DFT results

Within r2SCAN, Si substituting for Bi (site 2 of 2) in LaScBi2O6 in R3 (1 in 6) (remark: doubtful: the cells may differ in a second way, such as a distortion that only some of them made, so their differences needn't come from the stated change) is found to have a volume change per atom of -3.748 %.